Calculated properties

HfPbSiO₅ (C2/c), -1.5% biaxial strain in the (100) plane by PBEsol => calculated band gap E_g 3.4 eV
Ge₇SSe₅Te (R3m) by WC => calculated band gap E_g 0.3 eV
ZrTaCa₂O₆ (R3) by OFR2 => calculated band gap E_g 0.0 eV
NiMo₃W₂ (Pmmm) by r2SCAN+rVV10 => calculated band gap E_g 0.0 eV
Fe₆Ta₇ (R3̄m) by v2-sregTM => calculated band gap E_g 0.0 eV
Sn₂Cu₂Y (P4/nmm) by HSE06 => calculated band gap E_g 0.0 eV
Ti₂CaBaO₆ (Pmm2), -1.2% biaxial strain in the (100) plane by HSE06 => calculated band gap E_g 3.6 eV
C6H8N2O2S (P21/c) by MVS => calculated band gap E_g 3.6 eV